DFT results

## amorphous InGaZnO4 of low density (4.75 g/cm³), O atom (bonded to 1 In and 2 Ga; 3.86 Å from the defect) at interstitial H (charge -1; as a hydroxyl; nearest metals Ga at 2.4 Å, In at 2.5 Å, Zn at 2.7 Å, In at 2.9 Å and In at 3.0 Å)
r²SCAN results
remark: such values missed their lab check; a learned potential made the glass; metals trap two of the electrons, and in HSE06 such forms are almost never as stable as charge +1; the sign means little, as η is near 1
¹⁷O NMR quadrupolar coupling parameter C_Q: 5.26 MHz
EFG asymmetry parameter η: 0.90